r2SCAN meta-GGA run on BaPt on amorphous HfSiO4 (remark: a learned potential made the glass; this method failed a lab check: effective work function on HfO₂) finished: effective metal work function = 3.79 eV
r2SCAN meta-GGA run on Ba3Pt on amorphous ZrO2 (remark: a learned potential made the glass; this method failed a lab check: effective work function on HfO₂) finished: effective metal work function = 3.54 eV